Simulation summary

Calculations on orthorhombic ordered In0.5Ga0.5Sb in C222 with PBEsol yield a DOS near EF (about ±0.2 eV) of 0.379 states/eV per atom and a mean Fermi velocity ⟨vF⟩ of 10.96 10⁵ m/s. With MS-B86bl, we obtain for LaScGe2 in Amm2 a DOS near EF (about ±0.2 eV) of 0.726 states/eV per atom and a mean Fermi velocity ⟨vF⟩ of 3.057 10⁵ m/s. With PBEsol, we obtain for monoclinic molybdenum diarsenide in C2/m (+1.6% (001) biaxial strain) a DOS near EF (about ±0.2 eV) of 0.387 states/eV per atom, a ΔE vs. the undeformed cell of 7.703 meV per atom and an average in-plane stress (tensile positive) of 4.490 GPa. Calculations on orthorhombic ordered W0.8Mo0.2 in Fmmm (uniaxial strain ∥ [010]: +0.8%) with HSE06 yield a DOS near EF (about ±0.2 eV) of 0.351 states/eV per atom, a ΔE vs. the undeformed cell of 1.145 meV per atom and a uniaxial normal stress (compression negative) of 2.901 GPa. With SCAN, we obtain for cubic copper selenophosphate in P-43m (+1% (001) biaxial strain) a DOS near EF (about ±0.2 eV) of 0.313 states/eV per atom. With LDA, we obtain for tetragonal Ta3W2Mo in P4/mmm a DOS near EF (about ±0.2 eV) of 0.724 states/eV per atom. Calculations on tetragonal WNi2Al3 in P4/mmm with PBEsol yield a DOS near EF (about ±0.2 eV) of 0.384 states/eV per atom, a GH of 86.17 GPa, a Young's modulus E in the Hill approximation of 224.1 GPa, a stiffness matrix element C11 of 329.9 GPa, a stiffness matrix element C12 of 100.8 GPa and a stiffness matrix element C13 of 149.1 GPa. Calculations on cubic Ir7Al in Fm-3m with OFR2 yield a DOS near EF (about ±0.2 eV) of 0.760 states/eV per atom.